Computed values

an O vacancy near the interface of monoclinic HfO2(001) on amorphous SiO2, 0.5 Å into the monoclinic HfO2 from interface 2, at a site bonded to 2 Hf + 1 Si by r2SCAN (remark: one site in one model; shallow levels aren't counted; includes a wider rearrangement of the stack) => most stable charge state for E_F at the valence band maximum of monoclinic HfO2 2 e, stable q for E_F = CBM of monoclinic HfO2 -1 e